amorphous InGaZnO4 of low density (4.75 g/cm³), H atom (neighbours Zn at 1.68 Å (which has 3 O), In at 2.13 Å (5 O); nearest O at 2.69 and 3.08 Å) at an O vacancy holding one H (charge 0; as H on metal; the missing O was bonded to 2 In and 1 Zn; nearest metals In at 2.1 Å, Zn at 2.2 Å, In at 2.4 Å, Ga at 3.1 Å and Ga at 3.8 Å) by HSE06 on r2SCAN geometries (remark: a learned potential made the glass; it may ionize in a larger cell; this form is never the stable one in HSE06) => s-orbital spin population in the atom's PAW sphere 0.012 electrons